Calculated properties

At the PBEsol on HSE06 geometries level, Mo_i in 4H-SiC (space group P6_3mc, no. 186) (4H polytype, charge +1, spin 1/2, about C3v symmetry, nucleus: Si with 4 C at 1.86 to 1.89 Å, 4.91 Å from the atom with the most spin, mean of 3 alike) shows a net unpaired spin inside the atomic Voronoi polyhedron of 0.003 electrons.
At the r²SCAN+rVV10 level, the reaction OH(surface) + HCl(g) → Cl(surface) + H2O(g) on OH-covered m-ZrO2(001) with 7.5 nm⁻² bridge-bonded OH, after one-for-one Cl-for-OH exchange of 7.5 OH nm⁻² (lateral cell area of 1.07 nm²) (remark: not checked against measurements) shows an average ΔE of reaction over the coverage range from zero to the present coverage of 0.06 eV and a mean energy of reaction for raising the coverage from 5.6 per nm² to this value of 0.12 eV.
At the harmonic transition-state theory on optB88-vdW//rev-vdW-DF2 level, MoF6* + SiCl3* → MoF5* + SiCl3F* on Si-terminated h-MoSi2(10-11) (remark: the same calculation in rev-vdW-DF2 missed its lab check on barriers; the surface itself rearranges; only an estimate, as no saddle converged; further bonds break past the saddle) shows a 200 °C forward rate constant per site at unit coverages, log10(k/s⁻¹) of 0.9, a 300 °C forward rate constant per site at unit coverages, log10(k/s⁻¹) of 2.9, a 400 °C forward rate constant per site at unit coverages, log10(k/s⁻¹) of 4.2 and a lg(k_rev/s⁻¹) at 300 °C, site-normalised, unit coverages of -0.8.
At the LC-ωPBE-D3(BJ)/SMD//B3LYP-D4 level, the aqueous cleavage of the Si-O bond of Si(OH)-O at a corner of the cube Si8O12, whose other corners bear H (a cluster model of SiO2) by water (helped by H3PO4) (1 M etchant, 3 more waters treated explicitly, associative channel) (remark: this method missed its lab check) shows a Gibbs free energy barrier at 25 °C (largest rise from the reactants or any preceding minimum) of 91.1 kJ mol⁻¹ and a base-10 logarithm of the per-bond Eyring rate in s⁻¹ at 25 °C and an etchant concentration of 1 mol L⁻¹ of -3.2.
According to LAK ΔSCF on r²SCAN geometries, an O atom (neighbours Zn at 1.86 Å (which has 3 O), Zn at 1.97 Å (4 O), Zn at 2.05 Å (3 O), Zn at 2.07 Å (4 O); 2.51 Å from the defect) at an O vacancy holding two H (charge 0; as two H on metals; the missing O was bonded to 2 In and 2 Zn; nearest metals In at 2.2 Å, In at 2.2 Å, Zn at 2.4 Å, Zn at 3.1 Å and Zn at 3.1 Å) in amorphous mixed oxide of indium, gallium and zinc in the atomic proportions 2:1:3 (remark: not checked against measurements; a learned potential made the glass) has an O 1s core-level binding energy shift relative to the O average in the defect-free film of -0.26 eV.
At the HSE06 ΔSCF on r²SCAN+rVV10 geometries level, a surface In atom (bonded to 3 P, and to I of the adsorbate; 0.2 Å below the adsorbate-free surface's top heavy atom; one of 2 alike) beside reacted SiH2I2 (split into H2ISi (on In and P) and I (on In)) on clean InP(110) slab (at a coverage of 0.68/nm²) (remark: its lab check passed, but had no case like this; its calibration, in a metal, may not carry over; other products may be lower) shows an In 3d5/2 BE (vs. E_vac of the adsorbate-free surface, one-point calibration to experiment) of 449.31 eV.
According to optB88-vdW//rev-vdW-DF2, SiH2CH3 on nickel-terminated δ-Ni2Si(100) (axes b < a < c) with a pre-existing CO coverage of 5.7 per nm² (simulation cell of 1.05 nm² in the surface plane) (remark: the same calculation in rev-vdW-DF2 missed its lab check on clean surfaces; the layer rearranges into a higher form than its reference, and a lower one may exist) has a formation energy referenced to gas-phase CH4, SiH4 and H2 of -0.90 eV and a ΔE_ads relative to the clean surface (positive = weaker adsorption) of 0.63 eV.
According to optB88-vdW//rev-vdW-DF2, the surface reaction MoF5_ads → MoF4_ads + F_ads on Mo(110) with 14.3 × 10¹⁴ cm⁻² of preadsorbed Al (simulation cell of 1.12 nm² in the surface plane) (remark: the same calculation in rev-vdW-DF2 missed its lab check on clean surfaces' barriers; an adsorbed state may be short-lived; it may split as it lands) has an Ea from the adsorbed reactant of 0.03 eV.
At the r²SCAN ΔSCF on r²SCAN+rVV10 geometries level, a C atom (in C9H17N2Zr; bonded to 3 H and N; one of 4 alike) of the adsorbed product of the step O-H* + ZrCp(NMe2)3 → O-Zr(C5H5)(NMe2)2* + HNMe2 on hydroxyl-terminated alpha-Al2O3(0001) with 5.1 terminal and 5.1 bridging OH groups per square nanometer (at a coverage of 0.73/nm²) (remark: not checked against measurements; the product may have lower forms) shows a C 1s BE shift vs. C bonded to 3 H and N in ZrCp(NMe2)3(g) of 0.86 eV, an initial-state part of the C 1s shift (relative to C bonded to 3 H and N in gaseous ZrCp(NMe2)3) of 1.40 eV and a final-state (screening) part of the C 1s shift relative to C bonded to 3 H and N in gaseous ZrCp(NMe2)3 of -0.54 eV.
At the rev-vdW-DF2 level, the reaction H2* → 2 H* on Al-terminated Al3Ti(110) precovered with 21.4 H per nm² (simulation cell of 1.4 nm² in the surface plane) (remark: this method missed its lab check on clean surfaces' barriers; the surface itself rearranges; the barrier may be too high, as the path starts above the reactants' lowest state; the layer rearranges into a higher form than its reference, and a lower one may exist; DFT didn't follow the whole path) shows a reverse barrier referenced to the products adsorbed separately of 1.19 eV.
At the HSE06 level, N on O's site near the interface of Al2O3 on Al0.25Ga0.75N(0001) (1.0 Å into the amorphous Al2O3 from interface 1, the Ga face, (0001), of Al0.25Ga0.75N against Al2O3, at a site bonded to 2 Al + 1 Ga) (remark: one site in one model; not converged with the cell's size; this method missed its lab check) shows a U_eff (q = 0) of 1.52 eV.
At the r²SCAN ΔSCF on r²SCAN+rVV10 geometries level, a surface Rh atom (bonded to 9 Rh, and to Cl of the adsorbate; 0.1 Å above the adsorbate-free surface's top heavy atom; one of 7 alike) beside the adsorbed product of the step WCl4* → WCl3* + Cl* (earlier: WCl5 dissociates at its bond to Cl) on bare Rh(111) (coverage 1.01 per nm²) (remark: its lab check passed, but had no case like this; the product may have lower forms) shows a Rh 3d5/2 core-level binding energy (CLBE, Fermi-level reference, aligned to one measured peak) of 306.91 eV, a XPS chemical shift of Rh 3d5/2 from the substrate component of -0.31 eV, an initial-state component of the Rh 3d5/2 binding energy shift with respect to the substrate line of -0.37 eV and a Rh 3d5/2 final-state shift vs. the substrate line of 0.06 eV.
At the r²SCAN+rVV10 level, polar orthorhombic (Pca21) ZrO2 with Al on 12.5% of the cation sites and compensating vacancies on 3.12% of the O sites, with the dopants filling adjacent cation planes in turn, normal to the polar phase's c axis (stress-free, Zr28Al4O62 cell) (remark: the polar phase is strongly distorted) shows a mean Born dynamical charge of Al of 3.25 e, a mean Born dynamical charge of Zr of 5.28 e and a mean Born dynamical charge of O of -2.59 e.
According to r2SCAN, an O atom (bonded to 3 In and 1 Zn; 3.24 Å from the defect) at an O vacancy with one H 2.0 Å away (charge -1; as H on metal; the missing O was bonded to 3 In; the metals nearest to the vacant site are In at 1.7 Å, In at 1.7 Å, In at 2.2 Å, Ga at 3.6 Å and Ga at 3.6 Å) in amorphous mixed oxide of indium, gallium and zinc in the atomic proportions 3:1:2 (remark: not checked against measurements; a learned potential made the glass; metals trap two of the electrons, and in HSE06 such forms are almost never as stable as charge +1; without the cell's charged background, about 0.2 eV higher per unit of positive charge; with the core hole its sign may differ) has an initial-state contribution to the O 1s binding energy shift from the average over O atoms in the defect-free film of -0.13 eV and an initial-state O 1s core-level binding energy shift relative to the same atom in the defect-free structure of -0.04 eV.
According to transition-state theory with Eckart tunneling on PBE0-D3(BJ)//ωB97X-D3(BJ), the gas-phase abstraction Ru(CH3)Cp(CO)2 + CH3 → Ru(CH2)Cp(CO)2 + CH4 (remark: not checked against measurements) has a log10(k∞/cm³ molecule⁻¹ s⁻¹) at 100 °C of -16.8, a log10(k∞/cm³ molecule⁻¹ s⁻¹) at 200 °C of -16.2, a log10(k∞/cm³ molecule⁻¹ s⁻¹) at 300 °C of -15.7 and a log10(k∞/cm³ molecule⁻¹ s⁻¹) at 400 °C of -15.3.
At the PBEsol level, the band of the rock of CH3 bonded to C (mixed with the skeletal bend at N bonded to two C and Hf; Hf-N stretch of N bonded to two C and Hf; the 6th highest in wavenumber of 7 such; one mode per cell) at the reacting site after the step O-H* + Hf(NEt2)4 → O-Hf(NEt2)3* + HNEt2 on α-cristobalite SiO2(101) with 4.9 single silanols per nm² (1.6 nm² cell) (remark: not checked against measurements; the product may have lower forms; rough, from few k-points) shows a total in-plane IR intensity per cell (both components added) of 15 km/mol.
At the r2SCAN level, cleavage along a (100) plane doped with Mn at Ti sites in TiN (space group Fm-3m, no. 225) (2.79 Mn/nm² (1 per 4 in-plane primitive cells), charge-neutral cell, cleaved between planes 2.12 Å apart, Ti and N in the outermost layer of both faces) shows a decohesion energy without relaxation at a separation of 2.2 Å beyond the equilibrium interplanar spacing of 3.115 J/m² and a rigid separation energy in the large-separation limit of 3.369 J/m².
According to r²SCAN+rVV10, SrO-terminated tetragonal SrTiO3(001), initially bare, with 0.8 O per nm² each replaced by 2 Br (lateral cell area of 1.21 nm²) has an avg. Bader partial charge prior to modification, surface Sr binding 1 added Br of 1.61 e, a mean net atomic charge (Bader) after modification, surface Sr with 1 added Br neighbours of 1.61 e, a pre-modification average Sr–O back-bond distance (bonds that remain unbroken) at surface Sr sites that bind 1 added Br of 2.667 Å and a mean Sr–O back-bond length after modification, intact back bonds of surface Sr bonded to 1 added Br of 2.713 Å.
At the B2GP-PLYP-D3(BJ)//ωB97X-D3(BJ) level, the gas-phase dissociative ionization e⁻ + BCl2(hmds) → BCl(hmds)⁺ + Cl + 2 e⁻ (hmds: bis(trimethylsilyl)amido) (remark: not checked against measurements) shows a thermodynamic threshold energy at 0 K of 10.19 eV.
According to r²SCAN+rVV10, NH2 adsorbed on β-Si3N4(0001) with 6.0 Cl and 6.0 NH per nm² (coverage 0.67 per nm², intact) (remark: at best metastable, as a reacted form is lower in r2SCAN+rVV10) has a minimum nonbonded N(ads)···Cl(surf) distance of 2.78 Å and a largest-magnitude change in N-H bond length on adsorption (signed) of 0.000 Å.
According to harmonic transition-state theory on r²SCAN+rVV10//rev-vdW-DF2, loss of one I atom from adsorbed AlClI2 to the surface, forming AlClI* and I*, on Al-terminated NiAl(100) (remark: the same calculation in rev-vdW-DF2 missed its lab check on barriers; no saddle, as the path falls straight to the products) has a log10(k1/s⁻¹), forward step, T = 200 °C of 13.0, a log10(k1/s⁻¹), forward step, T = 300 °C of 13.1, a log10(k1/s⁻¹), forward step, T = 400 °C of 13.0, a lg(k_rev/s⁻¹) at 300 °C, site-normalised, unit coverages of 11.2 and a log10 of the reactive sticking probability at 300 °C of 0.0.
At the optB88-vdW//rev-vdW-DF2 level, the surface step TiF4* + H* → TiF3* + HF* on Si-terminated C54-TiSi2(111) with 17.6 H per nm² already adsorbed (simulation cell of 1.36 nm² in the surface plane) (remark: the same calculation in rev-vdW-DF2 missed its lab check on clean surfaces' barriers; the layer has a lower arrangement that the search missed; the barrier may be too high, as the path starts above the reactants' lowest state; the surface itself rearranges; the layer rearranges into a higher form than its reference, and a lower one may exist; the search may have missed a lower arrangement of the layer; may include a further rebuilding of the surface; a lower path, on which other bonds change too, may exist; the clean surface's value is doubtful; the barrier may be too low, as DFT didn't follow the whole path; it binds differently on the clean surface) shows an ETS(covered) − ETS(clean), both relative to the gas phase of 1.43 eV.
At the PBEsol on HSE06 geometries level, interstitial H (charge +1; 7.3 Å into the 4H-SiC from the interface; nearest its centre are H at 0.0 Å, C at 1.1 Å and Si at 1.9 Å) in a stack of nitrided SiO2 film on a 4H-SiC(11-20) substrate (remark: atoms' shifts narrowly missed their lab check; one small model of the interface) shows a defect-induced C 1s BE shift in the initial-state approximation (one atom, 1.1 Å from the defect center) of 1.53 eV, a defect-induced chemical shift of the silicon 2p binding energy (initial state, one atom, lower-valued of 2 environments at 1.9 Å from the defect centre) of 0.83 eV, a defect-induced initial-state Si 2p binding-energy shift for one atom 1.9 Å from the defect center (higher-valued of 2 site types at that distance) of 0.91 eV, a defect-induced C 1s BE shift in the initial-state approximation (one atom, 2.1 Å from the defect center) of 0.60 eV, a defect-induced C 1s BE shift in the initial-state approximation (one atom, 2.2 Å from the defect center) of 0.57 eV and a defect-induced Si 2p BE shift in the initial-state approximation (one atom, 2.2 Å from the defect center) of 0.56 eV.
According to r²SCAN-D4/SMD//B3LYP-D4, the aqueous cleavage of the Si-O bond of SiF2-O in the ring SiF2O(SiH2O)3 (a cluster model of SiO2) by H3PO4 (3 further explicit waters, etchant at 1 mol/L, associative path) (remark: this method missed its lab check) has a ΔGRC relative to isolated reactants (T = 25 °C) of 15.8 kJ mol⁻¹, a G_rel of the 1st TS (forming Si–O bond, 25 °C, zero at separated reactants) of 21.6 kJ mol⁻¹, a free-energy difference at 25 °C (first intermediate, an adduct, minus separated reactants) of 15.9 kJ mol⁻¹, a G_rel of intermediate 2 (adduct, 25 °C, reference: reactants at infinite separation) of 47.8 kJ mol⁻¹, a TS3 free energy vs. free reactants (Si-O bond rupture, 25 °C) of 55.6 kJ mol⁻¹ and a ΔGPC relative to isolated reactants (T = 25 °C) of 27.4 kJ mol⁻¹.
According to r²SCAN+rVV10 on rescaled rev-vdW-DF2 geometries, Ga in place of one Si atom 0.7 Å below the Si/Ti-terminated TiSi(210) surface (axes b < c < a) (remark: the same calculation in rev-vdW-DF2 missed its lab check on pure metals) has a ΔE_sub (Ga from GaH3(g) − 3/2 H2(g), Si to Si(s)) of -0.94 eV and a segregation energy E_seg with respect to the same type of site at a depth of 5.0 Å (negative if this site is favoured) of 0.05 eV.
At the PBEsol on HSE06 geometries level, a defect pair of a substitutional Au impurity and vanadium in an interstitial position in diamond cubic Si (charge +2, spin 1, about C2v symmetry, nucleus: Si with 4 Si at 2.35 to 2.36 Å, 4.8 Å from the atom with the most spin, mean of 2 alike) (remark: the isotropic part lacks core polarization) shows an isotropic hyperfine constant a(²⁹Si) of -7.06 MHz and an anisotropic HF interaction constant b for ²⁹Si (defined by A∥ = a + 2b) of 0.50 MHz.
According to r2SCAN, a Ga atom (bonded to 4 O; 3.86 Å from the defect) at interstitial H (charge -1; as H on metal; nearest metals Ga at 1.5 Å, In at 2.5 Å, Ga at 2.8 Å, Ga at 2.9 Å and Ga at 3.2 Å) in amorphous In-Ga oxide (In:Ga = 1:5) (remark: not checked against measurements; a learned potential made the glass; usually not the lowest form at this charge; without the cell's charged background, about 0.2 eV higher per unit of positive charge; with the core hole its sign may differ) has an initial-state contribution to the Ga 1s binding energy shift from the average over Ga atoms in the defect-free film of 0.25 eV and an initial-state Ga 1s core-level binding energy shift relative to the same atom in the defect-free structure of 0.08 eV.
At the r2SCAN level, Ta-for-Cu substitution at the Σ5 (310)[001] STGB of θ-CuAl2 (1 solute atom per 0.91 nm²) (remark: not checked against measurements; a lower, rearranged form isn't counted; may depend strongly on the coverage) shows a Rice-Wang strengthening energy per solute atom (positive = strengthening, negative = embrittling), solute in its most stable site on either fracture surface of -0.11 eV, a ΔW_sep (solute at its lowest-energy fracture-surface site) of -0.02 J/m² and a free-surface segregation energy ΔE_seg^FS in CuAl2, relative to the solute on a substitutional bulk site, for the most stable site on either fracture surface (negative = segregation favored) of -0.76 eV.
At the r²SCAN+rVV10 level, a single Ag adatom on bare CoSi2(111), ending in a Si-Co-Si trilayer (before reaction with the surface) (remark: this method missed its lab check) shows an adatom binding energy Eb, free-atom reference (positive = bound) of 3.44 eV.
According to HSE06 on r²SCAN geometries, an In atom (bonded to 6 O; 2.41 Å from the defect) at interstitial H (charge +1; as a hydroxyl; nearest metals In at 2.4 Å, In at 2.6 Å, In at 2.6 Å, In at 2.8 Å and In at 2.9 Å) in a-In-Ga-O (cation ratio In:Ga = 3:1) (remark: such values missed their lab check, which had only other elements; a learned potential made the glass) has a ¹¹⁵In nuclear quadrupole coupling constant (C_Q) of -155 MHz.
At the ωB97M-V//ωB97X-D3(BJ) level, the gas-phase ion-pair formation e⁻ + Pd(OH)(dmap) → Pd(OH)⁻ + dmap⁺ (rearranged) + e⁻ (dmap: 1-dimethylamino-2-propoxo) (remark: not checked against measurements) shows a thermodynamic threshold energy at 0 K of 6.08 eV.
According to optB88-vdW//rev-vdW-DF2, loss of one Br atom from adsorbed SiH2Br2 to the surface, forming SiH2Br* and Br*, on Si-terminated Mo5Si3(110) (remark: the same calculation in rev-vdW-DF2 missed its lab check; it probably has a faster way to split) has an Ea from the adsorbed reactant of 0.61 eV and an apparent activation energy relative to the gas-phase reactant of -0.77 eV.